Simulation summary

Formula	System	Functional	Remark	Total electron-impact ionization cross section at 500 eV [Å²]	Total electron-impact ionization cross section at 1000 eV [Å²]
gaseous ZrF4	name: zirconium tetrafluoride	binary-encounter-Bethe (BEB) theory on G0W0 levels//ωB97X-D3(BJ)	not checked against measurements	5.11	3.26